Calculated properties

At the r2SCAN+rVV10 level, BaSb2Zn2 in I4/mmm, tetragonal shows a density of 6.26 g/cm³, an energy above competing phases of 55 meV/atom, a cohesive energy of 2.85 eV/atom and a states at Fermi level of 0.06 per eV per atom.

According to r2SCAN+rVV10, RbGeI3 (rubidium germanium iodide) in Cc, monoclinic has a net moment of 0.0 μB per atom.